DFT (LDA) gives α-O (started as C2/c) a modulus of rigidity (Hill average) of 2.60 GPa, an aggregate Young's modulus Y (VRH) of 7.08 GPa, a largest local magnetic moment (spin contribution) of 1.000 μ_B, an E − E(C2/m) of 0.04 meV per atom and a Poisson's ratio (Voigt–Reuss–Hill average) of 0.359.